DFT results

| Crystal | Case | Functional | Remark | E_form (ref. CH4(g), H2O(g), H2(g)) [eV] | Adsorption energy relative to that on the clean surface (positive = destabilized) [eV] |
|---|---|---|---|---|---|
| CH2OH on PF3/Ir(111) at a precoverage of 2.9 PF3/nm² | 1.03 nm² cell | rev-vdW-DF2 | this method missed its lab check on clean surfaces | 0.70 | -0.04 |